Simulation summary

r²SCAN+rVV10 gives monoclinic Cl₆RbTl₅ in C2/m, No. 12 an elastic modulus c46 of 9.9 GPa.
r2SCAN predicts that orthorhombic IrLaPt in Imma, No. 74 has an elastic modulus c11 of 256 GPa, an elastic modulus c12 of 118 GPa, an elastic modulus c13 of 139 GPa, an elastic modulus c22 of 273 GPa, an elastic modulus c23 of 137 GPa and an elastic modulus c33 of 241 GPa.
r²SCAN+rVV10 predicts that CaSO4·2H2O in C2/c has an elastic modulus c11 of 114 GPa, an elastic modulus c12 of 28.9 GPa, an elastic modulus c13 of 22.8 GPa, an elastic modulus c22 of 82.8 GPa, an elastic modulus c23 of 52.0 GPa and an elastic modulus c33 of 75.2 GPa.
r2SCAN gives monoclinic AsCd₂Ge₂P₃ in C2, No. 5 an elastic modulus c11 of 117 GPa, an elastic modulus c12 of 54.4 GPa, an elastic modulus c13 of 37.2 GPa, an elastic modulus c22 of 106 GPa, an elastic modulus c23 of 52.7 GPa and an elastic modulus c33 of 123 GPa.
r²SCAN+rVV10 gives monoclinic C₅H₄BrClCuN in P2₁/c, No. 14 an elastic modulus c44 of 5.3 GPa, an elastic modulus c55 of 3.7 GPa, an elastic modulus c66 of 3.6 GPa, an elastic modulus c15 of 1.2 GPa, an elastic modulus c25 of 0.4 GPa and an elastic modulus c35 of -1.5 GPa.
r2SCAN predicts that tetragonal Au₂InLaSi in P4/nmm, No. 129 has an elastic modulus c11 of 155 GPa, an elastic modulus c12 of 50.4 GPa, an elastic modulus c13 of 88.2 GPa, an elastic modulus c33 of 145 GPa, an elastic modulus c44 of 54.7 GPa and an elastic modulus c66 of 40.0 GPa.
r2SCAN gives monoclinic C₂ClLa₂ in C2/c, No. 15 an elastic modulus c44 of 31.5 GPa, an elastic modulus c55 of 30.2 GPa, an elastic modulus c66 of 35.7 GPa, an elastic modulus c15 of 2.2 GPa, an elastic modulus c25 of -11.6 GPa and an elastic modulus c35 of 14.9 GPa.
r2SCAN gives KAg3S2 in Fd-3m (remark: elastically unstable) an elastic modulus c11 of 45.6 GPa, an elastic modulus c12 of 13.2 GPa and an elastic modulus c44 of -2.4 GPa.
r2SCAN predicts that monoclinic La₃N₆TaY₂ in C2/m, No. 12 has an elastic modulus c46 of 5.4 GPa.
r2SCAN gives monoclinic FeHf₄NiP₂ in Pm, No. 6 an elastic modulus c46 of 12.5 GPa.
r2SCAN gives TiTa2B4 in Immm an elastic modulus c44 of 258 GPa, an elastic modulus c55 of 238 GPa and an elastic modulus c66 of 271 GPa.
r²SCAN+rVV10 predicts that monoclinic C₁₁H₁₀N₂O in Cc, No. 9 has an elastic modulus c11 of 37.4 GPa, an elastic modulus c12 of 10.0 GPa, an elastic modulus c13 of 6.6 GPa, an elastic modulus c22 of 27.2 GPa, an elastic modulus c23 of 5.0 GPa and an elastic modulus c33 of 21.0 GPa.
r2SCAN gives rhombohedral O₆RuSr₃ in R3̄, No. 148 an elastic modulus c11 of 155 GPa, an elastic modulus c12 of 75.2 GPa, an elastic modulus c13 of 77.7 GPa, an elastic modulus c33 of 121 GPa, an elastic modulus c44 of 26.7 GPa and an elastic modulus c14 of 2.5 GPa.
r2SCAN predicts that orthorhombic GeMgZn in Pnma, No. 62 has an elastic modulus c44 of 17.3 GPa, an elastic modulus c55 of 40.6 GPa and an elastic modulus c66 of 12.5 GPa.
r2SCAN gives orthorhombic MgPrSn in Pnma, No. 62 an elastic modulus c11 of 102 GPa, an elastic modulus c12 of 41.3 GPa, an elastic modulus c13 of 34.0 GPa, an elastic modulus c22 of 105 GPa, an elastic modulus c23 of 40.8 GPa and an elastic modulus c33 of 78.4 GPa.
r2SCAN gives monoclinic CoNiY₃ in C2/m, No. 12 an elastic modulus c46 of -4.6 GPa.
r2SCAN gives triclinic Ag₂Se₃Zr in P1, No. 1 an elastic modulus c11 of 72.2 GPa, an elastic modulus c12 of 36.9 GPa, an elastic modulus c13 of 27.8 GPa, an elastic modulus c22 of 84.1 GPa, an elastic modulus c23 of 30.0 GPa and an elastic modulus c33 of 73.3 GPa.
r2SCAN predicts that ThRuH6 in R-3m has an elastic modulus c11 of 223 GPa, an elastic modulus c12 of 63.7 GPa, an elastic modulus c13 of 59.3 GPa, an elastic modulus c33 of 150 GPa, an elastic modulus c44 of 47.6 GPa and an elastic modulus c14 of 8.1 GPa.
r2SCAN predicts that orthorhombic CuP₄Si₃ in Fmm2, No. 42 has an elastic modulus c11 of 170 GPa, an elastic modulus c12 of 57.3 GPa, an elastic modulus c13 of 70.0 GPa, an elastic modulus c22 of 151 GPa, an elastic modulus c23 of 93.3 GPa and an elastic modulus c33 of 132 GPa.
r²SCAN+rVV10 predicts that monoclinic Ca₂InRh in Cm, No. 8 has an elastic modulus c46 of 10.6 GPa.
r²SCAN+rVV10 gives triclinic In₂Rb₄S₅ in P1̄, No. 2 an elastic modulus c44 of 11.1 GPa, an elastic modulus c55 of 7.1 GPa, an elastic modulus c66 of 10.4 GPa, an elastic modulus c14 of -0.9 GPa, an elastic modulus c15 of 2.8 GPa and an elastic modulus c16 of 0.4 GPa.
r2SCAN gives La2NiRh3 in R-3m an elastic modulus c11 of 200 GPa, an elastic modulus c12 of 103 GPa, an elastic modulus c13 of 103 GPa, an elastic modulus c33 of 216 GPa, an elastic modulus c44 of 31.0 GPa and an elastic modulus c14 of 11.8 GPa.
r2SCAN gives cubic In₁₂RhSc₄ in Im3̄m, No. 229 an elastic modulus c11 of 122 GPa, an elastic modulus c12 of 48.0 GPa and an elastic modulus c44 of 28.1 GPa.
r2SCAN predicts that orthorhombic Ge₃Ni₂Y₃ in Cmcm, No. 63 has an elastic modulus c11 of 209 GPa, an elastic modulus c12 of 63.4 GPa, an elastic modulus c13 of 63.5 GPa, an elastic modulus c22 of 170 GPa, an elastic modulus c23 of 49.9 GPa and an elastic modulus c33 of 191 GPa.
r2SCAN predicts that Ca2CoGa2 in C2/m has an elastic modulus c44 of 34.9 GPa, an elastic modulus c55 of 26.1 GPa, an elastic modulus c66 of 36.2 GPa, an elastic modulus c15 of -7.8 GPa, an elastic modulus c25 of 6.4 GPa and an elastic modulus c35 of -6.8 GPa.
r2SCAN gives tetragonal Ni₃Si₄Y₂Zn in P4̄m2, No. 115 an elastic modulus c11 of 247 GPa, an elastic modulus c12 of 56.7 GPa, an elastic modulus c13 of 105 GPa, an elastic modulus c33 of 214 GPa, an elastic modulus c44 of 90.0 GPa and an elastic modulus c66 of 63.5 GPa.
r2SCAN predicts that Sc6Rh5Ag in Immm has an elastic modulus c44 of 52.6 GPa, an elastic modulus c55 of 18.3 GPa and an elastic modulus c66 of 51.5 GPa.
r²SCAN+U predicts that MnFe5(PO4)6 in P1 has an elastic modulus c24 of -12.7 GPa, an elastic modulus c25 of 0.1 GPa, an elastic modulus c26 of -25.8 GPa, an elastic modulus c34 of -13.1 GPa, an elastic modulus c35 of -17.4 GPa and an elastic modulus c36 of -9.6 GPa.
r2SCAN gives monoclinic Ag₂Cr₂PdS₆ in C2/m, No. 12 an elastic modulus c44 of 2.0 GPa, an elastic modulus c55 of 6.9 GPa, an elastic modulus c66 of 36.4 GPa, an elastic modulus c15 of 8.4 GPa, an elastic modulus c25 of 5.0 GPa and an elastic modulus c35 of 27.4 GPa.
r2SCAN gives orthorhombic B₄PuRu in Cmmm, No. 65 an elastic modulus c44 of 216 GPa, an elastic modulus c55 of 189 GPa and an elastic modulus c66 of 204 GPa.
r2SCAN gives monoclinic Al₂BaGe₂O₈ in C2/c, No. 15 an elastic modulus c11 of 133 GPa, an elastic modulus c12 of 40.8 GPa, an elastic modulus c13 of 64.0 GPa, an elastic modulus c22 of 164 GPa, an elastic modulus c23 of 51.5 GPa and an elastic modulus c33 of 110 GPa.
r²SCAN+U gives NiFeSi2O6 in C2/c an elastic modulus c11 of 224 GPa, an elastic modulus c12 of 77.6 GPa, an elastic modulus c13 of 65.6 GPa, an elastic modulus c22 of 184 GPa, an elastic modulus c23 of 96.2 GPa and an elastic modulus c33 of 297 GPa.